Simulation summary

Q: What does HSE06 give for A-type Gd2O3?
A: The theoretical energy gap is 5.57 eV.
Experimentally, Gd2O3 (Ia-3) has a band gap of 5.5 eV.

Task: estimate the r2SCAN result for face-centered cubic Co.
Answer: number of 3d electrons per cobalt atom in filled states 7.8 and mean energy of the filled cobalt 3d states measured from the Fermi level -2.98 eV

Q: What does HSE06 give for Ni3Co2Te8 [C2/m]?
A: The theoretical energy gap is 0.00 eV.

Q: What does r2SCAN+rVV10 shifted to the HSE06 gap give for C10H8I2N2O2Pb [#15]?
A: The principal index of refraction at λ = 589 nm with vibration direction 28° from c is 2.00, the n (E ∥ b, λ = 589 nm) is 2.11 and the n(589 nm) at 53° from the a axis is 2.27.

Q: What does r2SCAN+U give for Li2UCl6 [P-31m]?
A: The hull distance is 10 meV per atom and the crystal density is 3.62 g/cm³.

Q: What does r2SCAN give for La2Fe2Ge2C [C2/m]?
A: The elastic tensor component C44 is 61.2 GPa, the elastic tensor component C55 is 38.9 GPa, the elastic tensor component C66 is 52.2 GPa, the elastic tensor component C15 is -2.3 GPa, the elastic tensor component C25 is 2.8 GPa and the elastic tensor component C35 is -27.7 GPa.

Q: What does r2SCAN give for BaPd3Pt2 [P6/mmm]?
A: The real dielectric function ε1(633 nm) is -8.5 and the ε″(633 nm) is 20.

Q: What does r2SCAN give for Zr6AgBi2 [#189]?
A: The number of 6p electrons per bismuth atom in filled states is 3.6 and the mean energy of the filled bismuth 6p states measured from the Fermi level is -3.50 eV.

Q: What does r2SCAN give for KGdP2O7·2H2O [#14]?
A: The m*_DOS (electrons) is 39 m_e, the 300 K effective density of conduction-band states NC is 6.1e+21 cm⁻³, the energy of the next same-spin conduction band above the lowest conduction band is 0.00 eV, the spin splitting between the conduction band edges is 0.61 eV, the hole mass is 32 m_e and the hole density-of-states effective mass is 11 m_e.

Task: estimate the r2SCAN result for La3Ni3Ga [#63].
Answer: hyperbolic window width 0.00 eV and mean imaginary part of the interband dielectric function from 800 to 2500 nm 49

Q: What does r2SCAN give for Rh3CuIn4 [#139]?
A: The average partial charge on rhodium by Bader partitioning is -0.74 e, the average partial charge on copper by Bader partitioning is -0.11 e and the average partial charge on indium by Bader partitioning is 0.58 e.

Task: estimate the r2SCAN result for YCuAsO [#129].
Answer: unscreened plasma energy of the conduction electrons 3.59 eV, smallest principal Drude plasma energy ħω_p 1.48 eV, lowest bulk plasmon energy 1.78 eV, width of the transparency window above the plasmon 0.42 eV, solar absorptance at zero transmittance 57 % and luminous transmittance of a 10 nm thick film 71 %

Q: What does r2SCAN+rVV10 give for NaTl4Br5 [#71]?
A: The me* is 0.45 m_e.

Task: estimate the r2SCAN + spin-orbit coupling result for Sr4CoTaO8 [#65].
Answer: spin-splitting energy ΔE (VB) 0.00 meV, k-linear spin-splitting coefficient of the valence band 0.00 eV Å, CB spin splitting 0.00 meV and spin-splitting parameter α of the conduction band 0.00 eV Å

Task: estimate the r2SCAN+rVV10 result for C18H14N8 [P-1].
Answer: hole effective mass at 24° from the normal to the bc plane 8.3 m_e, hole effective mass at 29° from the normal to the ac plane 22 m_e and hole effective mass at 10° from [111] 40 m_e

Q: What does r2SCAN give for K2PaIr3O12 [#5]?
A: The Bader volume averaged over K sites is 23.7 Å³, the Bader volume averaged over Pa sites is 15.8 Å³, the Bader volume averaged over Ir sites is 10.7 Å³ and the Bader volume averaged over O sites is 15.0 Å³.

Q: What does r2SCAN+rVV10 give for Sr2InSbP [#11]?
A: The nearest-neighbour In–P distance is 2.50 Å, the nearest-neighbour In–Sb distance is 2.89 Å and the nearest-neighbour Sr–P distance is 2.95 Å.

Task: estimate the r2SCAN+rVV10 result for Ba6AuN3 [#11].
Answer: ħω_p 1.23 eV, Fermi-surface rms average of vF 2.35 ×10⁵ m/s, ρ·λ 83.2 ×10⁻¹⁶ Ω m², smallest intraband plasma frequency 0.58 eV, maximum plasma frequency 1.86 eV and resistivity × MFP along the best axis 39.0 ×10⁻¹⁶ Ω m²

Q: What does r2SCAN+rVV10 give for Rb2NpBr4Cl2 [#12]?
A: The hole eff. mass (c direction) is 2.5 m_e, the hole effective mass along the b axis is 5.0 m_e and the mh* (⊥ bc plane) is 21 m_e.

Q: What does r2SCAN+rVV10 give for La4SbP2O [#63]?
A: The Bader volume averaged over La sites is 23.3 Å³, the Bader volume averaged over Sb sites is 48.0 Å³, the Bader volume averaged over P sites is 33.1 Å³ and the Bader volume averaged over O sites is 14.4 Å³.

Q: What does r2SCAN+rVV10 give for Cd3Zn2TeSe4 [Imm2]?
A: The Bader volume averaged over Cd sites is 22.2 Å³, the Bader volume averaged over Zn sites is 15.1 Å³, the Bader volume averaged over Te sites is 41.0 Å³ and the Bader volume averaged over Se sites is 32.6 Å³.

Task: estimate the r2SCAN+rVV10 result for BaAu4As2 [#12].
Answer: principal component of the electric field gradient at the barium site -9.37 ×10²¹ V/m², electric field gradient asymmetry η at the barium nucleus 0.04, Ba quadrupolar coupling magnitude 53.5 MHz, highest pure quadrupole resonance frequency of barium 26.7 MHz, principal component of the electric field gradient at the arsenic site 17.6 ×10²¹ V/m² and electric field gradient asymmetry η at the arsenic nucleus 0.23

Task: estimate the r2SCAN result for YRh2Ge2 [#129].
Answer: principal component of the electric field gradient at the yttrium site 2.32 ×10²¹ V/m² and electric field gradient asymmetry η at the yttrium nucleus 0.00

Q: What does r2SCAN give for Sr2CaSn2 [P4/mbm]?
A: The net magnetization is 0.11 μ_B/atom.